Computed values

| Formula | Symmetry | Case | Theory | Remark | Result |
|---|---|---|---|---|---|
| TiAlC₂ | R3̄m, rhombohedral | - | GGA-PBE | - | near-Fermi-level density of states (DOS, window half-width ≈ 0.2 eV) 0.452 states/eV per atom; mean carrier speed at the Fermi energy 4.614 10⁵ m/s |
| RhRu | P3̄m1, trigonal | - | WC+SOC | - | near-Fermi-level density of states (DOS, window half-width ≈ 0.2 eV) 0.996 states/eV per atom; mean carrier speed at the Fermi energy 4.620 10⁵ m/s |
| TaVB₂ | P6̄m2, hexagonal | in the VTaC₂ lattice | GGA-PBE | doubtful | near-Fermi-level density of states (DOS, window half-width ≈ 0.2 eV) 0.156 states/eV per atom |
| β′-AgMg | - | external pressure of 15 GPa | GGA-PBE | - | near-Fermi-level density of states (DOS, window half-width ≈ 0.2 eV) 0.258 states/eV per atom; mean carrier speed at the Fermi energy 13.18 10⁵ m/s; Drude plasma energy ħω_p averaged over directions 8.944 eV; (ρλ)_avg over directions 8.482 10⁻¹⁶ Ω m² |
| LaH | P6₃/mmc, hexagonal | - | LDA | - | near-Fermi-level density of states (DOS, window half-width ≈ 0.2 eV) 0.666 states/eV per atom; mean carrier speed at the Fermi energy 3.400 10⁵ m/s |
| AgMo | Pmma, orthorhombic | - | GGA-PBE | - | near-Fermi-level density of states (DOS, window half-width ≈ 0.2 eV) 0.871 states/eV per atom; mean carrier speed at the Fermi energy 3.705 10⁵ m/s |
| hcp Cd | P6₃/mmc, hexagonal | - | WC | - | near-Fermi-level density of states (DOS, window half-width ≈ 0.2 eV) 0.216 states/eV per atom; mean carrier speed at the Fermi energy 13.52 10⁵ m/s; Drude plasma energy ħω_p averaged over directions 7.953 eV; unscreened plasma energy in the basal plane 7.443 eV; bare c-axis plasma frequency ωp,c 8.885 eV; (ρλ)_avg over directions 12.24 10⁻¹⁶ Ω m² |
| Cu₂LiGe | Fm3̄m, cubic | - | GGA-PBEsol | - | near-Fermi-level density of states (DOS, window half-width ≈ 0.2 eV) 0.231 states/eV per atom; mean carrier speed at the Fermi energy 10.79 10⁵ m/s; G_VRH 46.04 GPa; aggregate Young's modulus Y (VRH) 120.5 GPa; second-order elastic constant C11 126.0 GPa; second-order elastic constant C12 93.93 GPa |
| B2 RuZr | - | - | r²SCAN | - | near-Fermi-level density of states (DOS, window half-width ≈ 0.2 eV) 0.254 states/eV per atom; mean carrier speed at the Fermi energy 6.778 10⁵ m/s; Drude plasma energy ħω_p averaged over directions 4.767 eV; (ρλ)_avg over directions 17.52 10⁻¹⁶ Ω m² |
| Lu | P6₃/mmc, hexagonal | - | r²SCAN | - | near-Fermi-level density of states (DOS, window half-width ≈ 0.2 eV) 1.555 states/eV per atom; mean carrier speed at the Fermi energy 3.215 10⁵ m/s |
| Ag₂BC₂ | I4/mmm, tetragonal | - | vdW-DF-C09 | - | near-Fermi-level density of states (DOS, window half-width ≈ 0.2 eV) 0.364 states/eV per atom |
| Ti₂WTa | F4̄3m, cubic | in the TaWMo₂ lattice | PW91 | - | near-Fermi-level density of states (DOS, window half-width ≈ 0.2 eV) 1.603 states/eV per atom; mean carrier speed at the Fermi energy 3.859 10⁵ m/s; degree of spin polarisation around EF 0.02 %; maximum local spin moment 0.383 Bohr magnetons |